DFT results

Task: estimate the r2SCAN+rVV10 result for In2(N2H6)F8·2H2O [P-1].
Answer: stiffness matrix element C11 77.4 GPa, stiffness matrix element C12 44.3 GPa, stiffness matrix element C13 39.7 GPa, stiffness matrix element C22 73.3 GPa, stiffness matrix element C23 56.6 GPa and stiffness matrix element C33 120 GPa

Task: estimate the r2SCAN+rVV10 result for Ga₂Se₃ [P6₁22, hexagonal].
Answer: stiffness matrix element C11 81.2 GPa, stiffness matrix element C12 29.9 GPa, stiffness matrix element C13 16.7 GPa, stiffness matrix element C33 58.4 GPa and stiffness matrix element C44 18.9 GPa

Task: estimate the r2SCAN+rVV10 result for AlPSe [C2/m].
Answer: stiffness matrix element C11 20.1 GPa, stiffness matrix element C12 8.8 GPa, stiffness matrix element C13 13.0 GPa, stiffness matrix element C22 119 GPa, stiffness matrix element C23 18.2 GPa and stiffness matrix element C33 43.2 GPa

Q: What does r2SCAN+U give for Ni₂SbO₃ [P1̄, triclinic]?
A: The stiffness matrix element C24 is -6.5 GPa, the stiffness matrix element C25 is -17.8 GPa, the stiffness matrix element C26 is -5.9 GPa, the stiffness matrix element C34 is -7.9 GPa, the stiffness matrix element C35 is -36.0 GPa and the stiffness matrix element C36 is -0.5 GPa.

Task: estimate the DFT (r2SCAN) result for Na₂BeF₄ [P2₁/c, monoclinic].
Answer: stiffness matrix element C11 77.4 GPa, stiffness matrix element C12 32.4 GPa, stiffness matrix element C13 28.6 GPa, stiffness matrix element C22 63.0 GPa, stiffness matrix element C23 32.1 GPa and stiffness matrix element C33 54.8 GPa

Task: estimate the DFT (r2SCAN) result for YHfZr₂P₄ [P2/m, monoclinic].
Answer: stiffness matrix element C11 230 GPa, stiffness matrix element C12 65.7 GPa, stiffness matrix element C13 93.7 GPa, stiffness matrix element C22 228 GPa, stiffness matrix element C23 94.2 GPa and stiffness matrix element C33 201 GPa

Q: What does DFT (r2SCAN) give for ZrPd₅ [Cmmm, orthorhombic]?
A: The stiffness matrix element C11 is 245 GPa, the stiffness matrix element C12 is 151 GPa, the stiffness matrix element C13 is 143 GPa, the stiffness matrix element C22 is 242 GPa, the stiffness matrix element C23 is 147 GPa and the stiffness matrix element C33 is 248 GPa.

Task: estimate the DFT (r2SCAN) result for In9GaSn2 [Pmmm].
Answer: stiffness matrix element C11 51.2 GPa, stiffness matrix element C12 39.9 GPa, stiffness matrix element C13 39.9 GPa, stiffness matrix element C22 51.1 GPa, stiffness matrix element C23 35.5 GPa and stiffness matrix element C33 63.4 GPa

Task: estimate the DFT (r2SCAN) result for Mg₂ZnO₃ [Cc, monoclinic].
Answer: stiffness matrix element C44 40.4 GPa, stiffness matrix element C55 41.2 GPa, stiffness matrix element C66 59.8 GPa, stiffness matrix element C15 26.6 GPa, stiffness matrix element C25 -27.4 GPa and stiffness matrix element C35 -0.6 GPa

Task: estimate the r2SCAN+rVV10 result for MgAuBi [F4̄3m, cubic].
Answer: stiffness matrix element C11 96.5 GPa, stiffness matrix element C12 61.8 GPa and stiffness matrix element C44 27.3 GPa

Task: estimate the DFT (r2SCAN) result for Ag₂Au [Cm, monoclinic].
Answer: stiffness matrix element C44 24.3 GPa, stiffness matrix element C55 36.3 GPa, stiffness matrix element C66 25.1 GPa, stiffness matrix element C15 -11.8 GPa, stiffness matrix element C25 9.0 GPa and stiffness matrix element C35 2.6 GPa

Task: estimate the DFT (r2SCAN) result for La₄YAg [P4/mmm, tetragonal].
Answer: stiffness matrix element C11 59.3 GPa, stiffness matrix element C12 11.2 GPa, stiffness matrix element C13 24.1 GPa, stiffness matrix element C33 45.5 GPa, stiffness matrix element C44 28.4 GPa and stiffness matrix element C66 13.4 GPa

Task: estimate the DFT (r2SCAN) result for BiOsSe [P21/c].
Answer: stiffness matrix element C44 76.6 GPa, stiffness matrix element C55 74.2 GPa, stiffness matrix element C66 96.1 GPa, stiffness matrix element C15 14.0 GPa, stiffness matrix element C25 -17.9 GPa and stiffness matrix element C35 -3.6 GPa

Q: What does DFT (r2SCAN) give for ordered TaGa₁.₅Al₀.₅ [C2/m, monoclinic]?
A: The stiffness matrix element C46 is 5.0 GPa.

Task: estimate the DFT (r2SCAN) result for Ba₈GaGe₂ [C2/m, monoclinic].
Answer: stiffness matrix element C44 11.7 GPa, stiffness matrix element C55 8.3 GPa, stiffness matrix element C66 14.0 GPa, stiffness matrix element C15 -2.1 GPa, stiffness matrix element C25 -2.3 GPa and stiffness matrix element C35 -0.3 GPa

Q: What does DFT (r2SCAN) give for La₆ON₅ [C2/m, monoclinic]?
A: The stiffness matrix element C44 is 71.3 GPa, the stiffness matrix element C55 is 71.0 GPa, the stiffness matrix element C66 is 69.9 GPa, the stiffness matrix element C15 is -1.9 GPa, the stiffness matrix element C25 is 1.9 GPa and the stiffness matrix element C35 is 0.0 GPa.